Simulation summary

Within DFT-LDA, a γ-MoC(11-20) slab (#187) (7.3 Å thick film) is found to have a surface energy per unit area of 4.0 J/m2. The (110) surface of CoCuAl2 (P4/mmm) (8.1 Å film) was studied in DFT (PBEsol) (remark: doubtful), where its spin polarization P close to the Fermi level equals -14.30 % and its max. atomic spin moment m$_s$ equals 0.426 Bohr magnetons. P substituting for Ge in Ge2SiC (P-4m2) (1 in 16) was studied in DFT (PBEsol), where its density of states N(E) averaged over approximately E$_F$ ± 0.4 eV equals 0.131 states/eV per atom. Within DFT-LDA, the (100) surface of LuNi2B2C (I4/mmm) (6.9 Å film) is found to have a theoretical energy band gap of 0.0 eV. Measurements on bulk LuNi2B2C (I4/mmm) find a band gap of 0 eV (a metal, no gap).